Calculated properties

[DFT (PBEsol)] Cs2SrMgBr6 (Fm-3m, cubic) (remark: doubtful): harmonic average of the effective mass of holes over crystal directions = 1.290 m₀
[SG4] KLuPo2 (P63/mmc): harmonic average of the effective mass of holes over crystal directions = 0.257 m₀
[rMGGAC] CaZnSi2N4 (I-4, tetragonal): harmonic average of the effective mass of holes over crystal directions = 2.759 m₀
[DFT (PBEsol)] CsAlSe2 (C2/c, monoclinic): harmonic average of the effective mass of holes over crystal directions = 1.350 m₀, Hill-averaged shear modulus G_H = 7.41 GPa, Young's modulus E in the Hill approximation = 18.99 GPa, Poisson's ratio (Voigt–Reuss–Hill average) = 0.282, longitudinal sound velocity v_l (polycrystalline) = 2.476 km s⁻¹
[r2SCAN+D3(BJ)] SrNa6F8 (R-3, rhombohedral) (remark: doubtful): harmonic average of the effective mass of holes over crystal directions = 2.781 m₀
[DFT (r2SCAN)] CaBaTi2O6 (Amm2) (remark: doubtful): harmonic average of the effective mass of holes over crystal directions = 1.319 m₀
[DFT (r2SCAN)] Y2W2S9 (P-1, triclinic) (remark: doubtful): harmonic average of the effective mass of holes over crystal directions = 1.333 m₀
[DFT (LDA)] CdIn2SeTe3 (P1, triclinic): harmonic average of the effective mass of holes over crystal directions = 0.140 m₀
[DFT (r2SCAN)] CaAl2C2 (P-3m1, trigonal): harmonic average of the effective mass of holes over crystal directions = 0.476 m₀
[DFT (r2SCAN)] Hg2Zn3S5 (R3m, rhombohedral): harmonic average of the effective mass of holes over crystal directions = 0.378 m₀
[r2SCAN+rVV10] Pb6SiO8 (F-43m, cubic): harmonic average of the effective mass of holes over crystal directions = 1.982 m₀
[r2SCAN+D3(BJ)] InAl2Ga3N6 (P1): harmonic average of the effective mass of holes over crystal directions = 0.550 m₀, highest Γ-point phonon frequency of the simulation cell = 751.1 cm^-1, InGa5N6–InAl5N6 mixing energy (P31m endmembers as reference) = -1.539 meV atom⁻¹
[rev-vdW-DF2] Ga3AlBN5 (R3m, rhombohedral): harmonic average of the effective mass of holes over crystal directions = 0.558 m₀
[r2SCAN+SOC] FrLuTe2 (P63/mmc, hexagonal): harmonic average of the effective mass of holes over crystal directions = 0.361 m₀
[vdW-DF3-opt1] Al3N2P (P31m, trigonal): harmonic average of the effective mass of holes over crystal directions = 0.597 m₀
[DFT (r2SCAN)] Cu2InAlTeSe3 (P1, triclinic): harmonic average of the effective mass of holes over crystal directions = 0.297 m₀